Calculated properties

Formula	Symmetry	Case	Theory	Remark	Result
4H-SiC	-	Be atom occupying a C lattice site (Be_C), at the k site of C, total magnetic moment 3 μ_B for q = +1 and 2 μ_B for q = 0	r²SCAN	one charge is never the lowest (negative U); the same atoms are lower as another defect; the spin is unsure; from an extrapolated curve; such barriers missed their lab check, and real ones can be far lower	classical electron-capture energy barrier from the crossing of the configuration-coordinate curves, initial charge +1 1.27 eV
beta-Si3N4	-	N-on-Si antisite (N_Si), M_tot = 1 μ_B at q = 0, M_tot = 0 μ_B at q = -1, metastable state at q = 0	DD-r²SCAN	from an extrapolated curve; such barriers missed their lab check, and real ones can be far lower	classical thermal barrier for hole capture from the 1D configuration-coordinate model, starting charge state -1 0.65 eV
C	Fd-3m	substitutional Hf atom (Hf_C), net magnetization 1 μB (q = +1), 0 μB (q = 0)	DD-r²SCAN	from an extrapolated curve; such barriers missed their lab check, and real ones can be far lower	classical thermal barrier for hole capture from the 1D configuration-coordinate model, starting charge state 0 0.12 eV
hexagonal GaN	-	W interstitial defect (W_i), M_tot = 2 μ_B at q = +2, M_tot = 1 μ_B at q = +1, metastable state at q = +1	DD-r²SCAN	from an extrapolated curve; such barriers missed their lab check, and real ones can be far lower	classical electron-capture energy barrier from the crossing of the configuration-coordinate curves, initial charge +2 0.00 eV
InGaZnO4	P2/m	N interstitial defect (N_i), cation-ordered structure, total magnetic moment 2 μB for q = +1 and 1 μB for q = 0, metastable configuration at q = +1	HSE06	one charge is never the lowest (negative U); such barriers missed their lab check, and real ones can be far lower	classical electron-capture energy barrier from the crossing of the configuration-coordinate curves, initial charge +1 0.01 eV; non-radiative electron-capture barrier by Marcus theory, starting from charge state +1 0.01 eV; classical thermal barrier for hole capture from the 1D configuration-coordinate model, starting charge state 0 0.09 eV; Eb (Marcus), hole capture, q = 0 0.05 eV
zinc-blende GaP	-	Tc on Ga's site, net spin 1 μB at charge +1 and 0 μB at charge 0	HSE06	such barriers missed their lab check, and real ones can be far lower	classical thermal barrier for hole capture from the 1D configuration-coordinate model, starting charge state 0 0.06 eV; Eb (Marcus), hole capture, q = 0 0.06 eV
β-Ga2O3	C2/m	Mg atom occupying a Ga lattice site (Mg_Ga), 6-coordinate Ga site, mean Ga–O bond length 2.00 Å, spin-only moments 2 μB (charge +1) and 1 μB (charge 0), charge 0 in a higher-lying local minimum	DD-r²SCAN	the carrier changes its orbital on the way; the host also self-traps holes; from an extrapolated curve; such barriers missed their lab check, and real ones can be far lower	classical thermal barrier for hole capture from the 1D configuration-coordinate model, starting charge state 0 0.00 eV; Eb (Marcus), hole capture, q = 0 0.00 eV
rutile TiO2	P42/mnm	Ag on Ti's site, net spin 1 μB at charge -2 and 0 μB at charge -3	HSE06	depends on the cell's size; the host also self-traps holes; from an extrapolated curve; such barriers missed their lab check, and real ones can be far lower	classical thermal barrier for hole capture from the 1D configuration-coordinate model, starting charge state -3 0.41 eV
monoclinic HfO2	P21/c	Cu interstitial defect (Cu_i), net magnetization 0 μB (q = +1), 1 μB (q = 0)	DD-r²SCAN	one charge is never the lowest (negative U); from an extrapolated curve; such barriers missed their lab check, and real ones can be far lower	classical electron-capture energy barrier from the crossing of the configuration-coordinate curves, initial charge +1 0.00 eV; non-radiative electron-capture barrier by Marcus theory, starting from charge state +1 0.00 eV
diamond-cubic Ge	-	substitutional O atom (O_Ge), net magnetization 0 μB (q = 0), 1 μB (q = -1)	HSE06	it has rearranged away from the named sites; from an extrapolated curve; such barriers missed their lab check, and real ones can be far lower	classical electron-capture energy barrier from the crossing of the configuration-coordinate curves, initial charge 0 0.31 eV; classical thermal barrier for hole capture from the 1D configuration-coordinate model, starting charge state -1 0.12 eV
quartz (SiO2)	P3221	Al atom occupying a Si lattice site (Al_Si), net magnetization 2 μB (q = +1), 1 μB (q = 0)	HISS	from an extrapolated curve; such barriers missed their lab check, and real ones can be far lower	classical thermal barrier for hole capture from the 1D configuration-coordinate model, starting charge state 0 0.08 eV; Eb (Marcus), hole capture, q = 0 0.10 eV
diamond cubic Si	Fd-3m	substitutional Se atom neighboring a substitutional Se atom (Se_Si–Se_Si), net magnetization 1 μB (q = +1), 0 μB (q = 0)	HISS	depends on the cell's size; from an extrapolated curve; such barriers missed their lab check, and real ones can be far lower	classical electron-capture energy barrier from the crossing of the configuration-coordinate curves, initial charge +1 0.36 eV
baddeleyite (ZrO2)	-	Re atom occupying a Zr lattice site (Re_Zr), net magnetization 0 μB (q = +3), 1 μB (q = +2)	HSE06	from an extrapolated curve; such barriers missed their lab check, and real ones can be far lower	classical electron-capture energy barrier from the crossing of the configuration-coordinate curves, initial charge +3 2.26 eV
CuAu-I ordered In0.5Ga0.5As	P-4m2	In-site vacancy (V_In), net magnetization 2 μB (q = -1), 1 μB (q = -2)	DD-r²SCAN	from an extrapolated curve; such barriers missed their lab check, and real ones can be far lower	classical thermal barrier for hole capture from the 1D configuration-coordinate model, starting charge state -2 0.37 eV
zinc-blende SiGe	F-43m	Mn on Si's site, an ordered alloy, net spin 2 μB at charge +1 and 3 μB at charge 0	HSE06	may be a broken-symmetry spin state; the carrier changes its orbital on the way; such barriers missed their lab check, and real ones can be far lower	classical thermal barrier for hole capture from the 1D configuration-coordinate model, starting charge state 0 0.00 eV; Eb (Marcus), hole capture, q = 0 0.00 eV
alpha-Al2O3	R-3c	P on O's site, net spin 0 μB at charge +5 and 1 μB at charge +4	HISS	it has rearranged away from the named sites; an unsure charge correction; such barriers missed their lab check, and real ones can be far lower	classical thermal barrier for hole capture from the 1D configuration-coordinate model, starting charge state +4 0.31 eV; Eb (Marcus), hole capture, q = +4 0.31 eV